{"compound": "S at the Σ27 (115) symmetric tilt grain boundary (tilt axis [1-10]) in fcc Cu", "system": "one Cu atom replaced by solute per 1.00 nm² of GB, 1.4 Å from the boundary plane", "method": "DFT-r2SCAN", "remark": "this method missed its lab check", "segregation energy from a substitutional site in bulk Cu (negative if bound) [eV]": -0.35}